Calculated properties

| Compound | Case | Functional | Result |
|---|---|---|---|
| the second transition state in the aqueous cleavage of the Si-H bond of Si(SiH3)(PH2)(OH)-H (a cluster model of silicon with phosphorus) by HF2⁻ | 3 further explicit waters, etchant at 1 mol/L, associative path; at this point: Si-H breaks and H transfer | B3LYP-D4/C-PCM | Si–H distance to the leaving group 1.846 Å; imaginary frequency (absolute value) 214 cm-1 |
| first transition state in the aqueous cleavage of the Si-H bond of Si(AsH2)(SiH3)(OH)-H (a cluster model of silicon with arsenic) by F⁻ | 3 further explicit waters, etchant at 1 mol/L, associative path; at this point: Si-F forms | B3LYP-D4/C-PCM | Si–H distance to the leaving group 1.486 Å; imaginary frequency (absolute value) 98 cm-1; interatomic distance r(Si-F) for the developing bond 2.215 Å; attack angle relative to the bond to the leaving group 79 ° |
| first transition state in the aqueous cleavage of the Si-H bond of Si(SiH3)3-H (a cluster model of silicon) by HF2⁻ with NH4⁺ | 3 further explicit waters, etchant at 1 mol/L, its parts already together, associative path; at this point: Si-F forms | B3LYP-D4/C-PCM | Si–H distance to the leaving group 1.487 Å; imaginary frequency (absolute value) 106 cm-1; interatomic distance r(Si-F) for the developing bond 2.162 Å; attack angle relative to the bond to the leaving group 80 ° |
| intermediate of the gas-phase oxidative addition Ru(acac)2(CO) + SiH4 → RuH(SiH3)(acac)2(CO) | singlet, with both the old and the new bonds; acac: acetylacetonate | ωB97X-D3(BJ) | silicon–hydrogen distance for the bond that the reaction cleaves 1.63 Å; Si-H Mayer bond order (bond broken by the reaction) 0.53; Ru-Si bond distance (bond that forms during the reaction) 2.50 Å; Mayer bond order of the Ru–Si bond formed in the reaction 0.57; Ru-H bond distance (bond that forms during the reaction) 1.65 Å; Mayer bond order of the Ru–H bond formed in the reaction 0.45 |
| intermediate in the aqueous cleavage of the Si-H bond of Si-H at a corner of a ten-atom cage cut from silicon and capped with H, as on a (111) face (a cluster model of silicon) by HF2⁻ | 3 further explicit waters, etchant at 1 mol/L, associative path; at this point: adduct | B3LYP-D4/C-PCM | Si–H distance to the leaving group 1.494 Å; new Si–F bond length 1.905 Å; ∠(new ligand–central atom–leaving group) 87 ° |
| gaseous SiH(NH2)2 | name: diamidohydridosilicon | ωB97X-D3(BJ) | Si–H distance (center to ligand) 1.502 Å; Si–N distance (center to ligand) 1.724 Å; minimum bond angle θ(H–Si–N) 104 °; ∠(H–Si–N)_max 116 °; θ_N-Si-N 106 ° |
| the transition state of the gas-phase reaction MoOCl4 + SiH(OSiH3)3 → MoH(OSi(OSiH3)3)Cl4 | singlet path; second reactant: a molecular model of a hydride; surface modeled: silica | ωB97X-D3(BJ) | Si-H distance (breaking bond) 1.77 Å; order of the breaking silicon-hydrogen bond from Mayer analysis 0.25; Mo···H separation in the nascent bond 1.68 Å; Mayer bond order of the forming Mo-H bond 0.61; Si···O separation in the nascent bond 2.11 Å; Mayer bond order of the forming Si-O bond 0.40 |
| TS of the protolysis SiH(CH3)3(g) + CH3OH(g) → Si(CH3)3(OCH3)(g) + H2(g) | via the spin-singlet route | ωB97X-D3(BJ) | Si-H distance (breaking bond) 1.80 Å; order of the breaking silicon-hydrogen bond from Mayer analysis 0.56; H-O distance (breaking bond) 1.08 Å; order of the breaking hydrogen-oxygen bond from Mayer analysis 0.59; Si···O separation in the nascent bond 1.93 Å; Mayer bond order of the forming Si-O bond 0.56 |
| intermediate in the aqueous oxidation of the Si-H bond of Si(OSiH3)(SiH3)(OH)-H (a cluster model of silicon with oxygen) by HO2⁻ | 3 further explicit waters, etchant at 1 mol/L, multistep oxidation; at this point: adduct | B3LYP-D4/C-PCM | Si–H distance to the leaving group 1.495 Å |
| second intermediate in the aqueous cleavage of the Si-H bond of Si(OH)2F-H by OH⁻ | 3 further explicit waters, etchant at 1 mol/L, associative path; at this point: with the bond broken and a new group on the center | B3LYP-D4/C-PCM | Si–H distance to the leaving group 4.141 Å |
| the intermediate in the aqueous oxidation of the Si-H bond of SiF3-H by peracetic acid | 3 further explicit waters, etchant at 1 mol/L, multistep oxidation; at this point: adduct | B3LYP-D4/C-PCM | Si–H distance to the leaving group 1.477 Å; new Si–O bond length 1.809 Å; ∠(new ligand–central atom–leaving group) 82 ° |
| the first transition state in the aqueous cleavage of the Si-H bond of Si(GeH3)2(SiH3)-H (a cluster model of SiGe) by OH⁻ | 3 further explicit waters, etchant at 1 mol/L, associative path; at this point: Si-O forms | B3LYP-D4/C-PCM | Si–H distance to the leaving group 1.482 Å; imaginary frequency (absolute value) 113 cm-1; interatomic distance r(Si-O) for the developing bond 2.392 Å; attack angle relative to the bond to the leaving group 76 ° |